{"compound": "Ti₂ZnMgO₆", "space_group": "R3, No. 146", "method": "RPA@r2SCAN", "remark": "doubtful: it includes the strain energy of another functional's geometry", "formation energy [eV/atom]": -2.91}
{"compound": "GaHf₆Sb₂", "space_group": "P6̄2m, No. 189", "method": "r2SCAN+D3(BJ)-ATM", "formation energy [eV/atom]": -0.59}
{"compound": "Na2Li2ZrSO3", "space_group": "Cm", "method": "hybrid DFT (HSE06)", "formation energy [eV/atom]": -2.16}
{"compound": "SnTaS₄", "space_group": "C2/m, No. 12", "system": "isolated sheet, 1 ML", "method": "DFT (LDA)", "remark": "doubtful: it includes the strain energy of another functional's geometry", "formation energy [eV/atom]": -0.72}
{"compound": "V₂Se₃", "space_group": "P1̄, No. 2", "method": "PET-OMat-S (machine-learned potential)", "remark": "not the ground state", "formation energy [eV/atom]": -0.72}
{"compound": "InCu₈", "space_group": "Immm, No. 71", "method": "PET-MAD-S 1.6 (machine-learned potential)", "formation energy [eV/atom]": 0.02}
{"compound": "ordered InP₀.₆As₀.₄", "space_group": "R3̄m, No. 166", "method": "BEEF-vdW", "remark": "doubtful: it includes the strain energy of another functional's geometry", "formation energy [eV/atom]": 0.03}
{"compound": "Nb2Ir6Al3Si", "space_group": "I4mm", "method": "MACE-MPA-0 (machine-learned potential)", "formation energy [eV/atom]": -0.78}
{"compound": "BiSb5Se9", "space_group": "Cm", "method": "r2SCAN+D3(BJ)", "formation energy [eV/atom]": -0.30}
{"compound": "ordered Rb₀.₂K₀.₈F", "space_group": "C2/m, No. 12", "method": "SevenNet-l3i5 (machine-learned potential)", "formation energy [eV/atom]": -2.76}
{"compound": "TaTi", "space_group": "P4/mmm, No. 123", "method": "hybrid DFT (HSE06)", "remark": "doubtful: it includes the strain energy of another functional's geometry", "formation energy [eV/atom]": 0.12}
{"compound": "Ti₃Se₂S₃Te", "space_group": "P1, No. 1", "method": "vdW-DF-cx", "remark": "doubtful: it includes the strain energy of another functional's geometry", "formation energy [eV/atom]": -1.37}
{"compound": "WYN₂", "space_group": "Pnma, No. 62", "method": "r2SCAN+D3(BJ)-ATM", "remark": "doubtful: it includes the strain energy of another functional's geometry", "formation energy [eV/atom]": -1.32}
{"compound": "Ti₃HfSc₆N₈", "space_group": "Cm, No. 8", "method": "hybrid DFT (HSE06)", "formation energy [eV/atom]": -1.75}
{"compound": "CuMn₃O₄", "space_group": "Fmmm, No. 69", "method": "DFT-PBEsol", "formation energy [eV/atom]": -1.20}
{"compound": "ordered Sn₀.₅Si₀.₅O₂", "space_group": "C222₁, No. 20", "method": "rSCAN", "remark": "doubtful: it includes the strain energy of another functional's geometry", "formation energy [eV/atom]": -2.19}
{"compound": "TaNb2Mo3", "space_group": "Pmma", "method": "hybrid DFT (HSE06)", "remark": "doubtful: it includes the strain energy of another functional's geometry", "formation energy [eV/atom]": -0.09}
{"compound": "TiNb2N3", "space_group": "P-6m2", "method": "BEEF-vdW", "remark": "doubtful: it includes the strain energy of another functional's geometry", "formation energy [eV/atom]": -1.18}
{"compound": "Sc6PtSeS", "space_group": "P-6", "method": "DFT (LDA)", "formation energy [eV/atom]": -1.11}
{"compound": "Bi5SbSe3Te6", "space_group": "Cm", "system": "sheet, 1 layer", "method": "rVV10", "formation energy [eV/atom]": -0.18}
{"compound": "HfAuIn", "space_group": "P-6m2", "method": "optB86b-vdW", "remark": "doubtful: it includes the strain energy of another functional's geometry", "formation energy [eV/atom]": -0.30}
{"compound": "CuCaAs", "space_group": "P6̄m2, No. 187", "method": "DFT (LDA)", "remark": "doubtful: it includes the strain energy of another functional's geometry", "formation energy [eV/atom]": -0.82}
{"compound": "Hf2TiSe2Te4", "space_group": "C2/m", "method": "DFT (LDA)", "remark": "doubtful: it includes the strain energy of another functional's geometry", "formation energy [eV/atom]": -0.91}
{"compound": "W6PdIr", "space_group": "Pm-3", "method": "optB88-vdW", "formation energy [eV/atom]": 0.10}
{"compound": "Ir₂Zr", "space_group": "Fd3̄m, No. 227", "method": "mBEEF", "formation energy [eV/atom]": -0.80}
{"compound": "AlZr₄C₂Sb", "space_group": "P6̄m2, No. 187", "method": "hybrid DFT (HSE06)", "remark": "doubtful: it includes the strain energy of another functional's geometry", "formation energy [eV/atom]": -0.87}
{"compound": "HgCu₂GeSe₂Te₂", "space_group": "Fmm2, No. 42", "method": "DFT (r2SCAN)", "formation energy [eV/atom]": -0.21}
{"compound": "Zn₃HgS₃Se", "space_group": "P3m1, No. 156", "method": "PBEsol+D3(BJ)", "remark": "doubtful: it includes the strain energy of another functional's geometry", "formation energy [eV/atom]": -0.61}
{"compound": "ZnAgTi₄", "space_group": "P4/mmm, No. 123", "method": "DFT-PBEsol", "formation energy [eV/atom]": -0.13}
{"compound": "PbSn4S5", "space_group": "I4", "method": "DFT (LDA)", "remark": "doubtful: it includes the strain energy of another functional's geometry", "formation energy [eV/atom]": -0.54}
{"compound": "InGaSe3", "space_group": "Cmc21", "system": "sheet, 1 layer", "method": "PET-OMat-S+D3(BJ) (machine-learned potential)", "formation energy [eV/atom]": -0.49}
{"compound": "Zn₃CdMg₂S₆", "space_group": "P31m, No. 157", "method": "MACE-MPA-0 (machine-learned potential)", "formation energy [eV/atom]": -0.97}